DFT results

Crystal; Symmetry; Case; Method; Remark; Result
the reaction CH3CH2I* → CH2CH2I* + H* on Ir(111) precovered with 1.9 (EtCp) per nm²; -; 1.61 nm² cell; r2SCAN+rVV10//rev-vdW-DF2; not checked against measurements; reaction energy (each species adsorbed separately) -0.07 eV
reaction Ru(EtCp)(dmpd)* + O* → Ru(cyclo[C(CH2CH3)CCHCHCH])(dmpd)* + OH* on Ru(10-15); -; dmpd: 2,4-dimethylpentadienyl; harmonic transition-state theory on optB88-vdW//rev-vdW-DF2; "the same calculation in rev-vdW-DF2 missed its lab check on barriers; the barrier may be far too high, as the path may not begin at the reactant's lowest pose"; "log10 of the forward rate constant in s⁻¹ (200 °C, per site at unit coverages) -2.3; log10 of the forward rate constant in s⁻¹ (300 °C, per site at unit coverages) 0.4; log10 of the forward rate constant in s⁻¹ (400 °C, per site at unit coverages) 2.3"
wurtzite ZnO; P6₃mc; Ag_Zn defect, -1 charge state, excluding phonon scattering by free carriers, isotropic average; r2SCAN + T-matrix and Boltzmann transport; "this method missed its lab check on dopants that give free carriers; the defect's scattering is probably a little low; rough, as an atom is too loosely held to be harmonic"; "threshold defect concentration (lowering the lattice thermal conductivity at 300 K by 10%) 8.2e+18 cm⁻³; threshold defect concentration (lowering the lattice thermal conductivity at 300 K by 50%) 1.4e+20 cm⁻³"
gas-phase ligand exchange between WOF₄ and BCl₃ to form WOClF₃ and BCl₂F; -; -; r2SCAN-D4//ωB97X-D3(BJ); not checked against measurements; transition-state enthalpy at 298 K (relative to the separated reactants, singlet path, step 1 of 2) 2.7 kJ/mol
F penetration into TiSi(210) (Si/Ti termination); -; axes b < c < a, the most weakly bound atom of an adsorbed layer of 5.1 F atoms/nm² (5 per cell), with the others left on the surface, from its most stable site up to 2.15 Å deep to that 2.15 to 4.3 Å deep; RPBE + harmonic transition-state theory on rescaled rev-vdW-DF2 geometries and vibrations; not checked against measurements; "log10 of the rate constant in s⁻¹ (200 °C) -1.8; log10 of the rate constant in s⁻¹ (300 °C) 0.8; log10 of the rate constant in s⁻¹ (400 °C) 2.6"
monoclinic Ga₂O₃; -; Mo_Ga defect, charge 0, spin 3/2, on the Ga site with 6 O at a mean 2.00 Å, about Cs symmetry, nucleus: Ga with 4 O at 1.83 to 1.87 Å, 3.43 Å from the atom with the most spin, mean of 2 alike; PBEsol on HSE06 geometries; the isotropic part lacks core polarization; "isotropic ⁶⁹Ga hyperfine coupling a 15.2 MHz; axial ⁶⁹Ga hyperfine coupling b (A∥ = a + 2b) 0.68 MHz"
amorphous oxide of In and Zn in the atomic ratio 5:1; -; "In atom (bonded to 5 O; 3.41 Å from the defect) at interstitial H (charge -1; as a hydroxyl; nearest metals Zn at 2.2 Å, In at 2.3 Å, In at 2.6 Å, In at 2.8 Å and In at 3.4 Å)"; LAK on r2SCAN geometries; "such values missed their lab check, which had only other elements; a learned potential made the glass; it may ionize in a larger cell; metals trap two of the electrons, and in HSE06 such forms are almost never as stable as charge +1"; quadrupole coupling C_Q of ¹¹⁵In -63 MHz
m-ZrO₂; -; Ga_Zr defect, charge 0, spin 1/2, about C1 symmetry, nucleus: O with 3 Zr at 2.05 to 2.20 Å, 2.73 Å from the atom with the most spin; PBEsol on HSE06 geometries; a lower, rearranged state exists; "isotropic ¹⁷O hyperfine coupling a -7.23 MHz; axial ¹⁷O hyperfine coupling b (A∥ = a + 2b) -12.7 MHz; net spin on the atom (in its Voronoi cell) 0.081 electrons"
As-doped SnO₂ (P42/mnm, 2.08% of Sn sites substituted, 5.7×10²⁰ cm⁻³); -; neutral dopants arranged periodically, fixed undoped r2SCAN cell, without spin-orbit interaction; r2SCAN; not checked against measurements; "Fermi level above the conduction band edge (undoped host with as many electrons in rigid bands) 0.899 eV; density of states at the Fermi level (undoped host with as many electrons in rigid bands) 1.2e+21 per eV per cm³"
MgO; Fm-3m; Os on Mg's site, net spin 3 μB at charge +3 and 2 μB at charge +2; HSE06; "the carrier changes its orbital on the way; such barriers missed their lab check, and real ones can be far lower"; "classical capture barrier from the configuration-coordinate curves (hole capture at charge +2) 0.02 eV; Marcus capture barrier (hole capture at charge +2) 0.02 eV"
SiH₃SiHSiH₃ on Si-terminated CoSi₂(111) with a preadsorbed PF₃ density of 1.8 × 10¹⁴ cm⁻²; -; simulation cell of 1.12 nm² in the surface plane; rev-vdW-DF2; an adsorbed state may be short-lived; "shortest bond from adsorbate Si to surface Co 2.38 Å; shortest bond from adsorbate Si to surface Si 2.76 Å; longest Si-H bond length within the adsorbate 1.51 Å; longest Si-Si bond length within the adsorbate 2.39 Å"
In-Ga-Zn oxide (amorphous, 3:2:1 metal atomic ratio); -; "O atom (bonded to 2 In and 2 Ga; 3.45 Å from the defect) at interstitial H (charge +1; as a hydroxyl; nearest metals In at 2.6 Å, In at 2.6 Å, Ga at 2.6 Å, Ga at 2.7 Å and In at 3.0 Å)"; r2SCAN; "such values missed their lab check; a learned potential made the glass"; "quadrupole coupling C_Q of ¹⁷O 1.40 MHz; field-gradient asymmetry η 0.86"